fluorite-type silica; WC (remark: doubtful: it includes the strain energy of another functional's geometry); ΔE (vs. P212121 phase) 878.2 meV atom⁻¹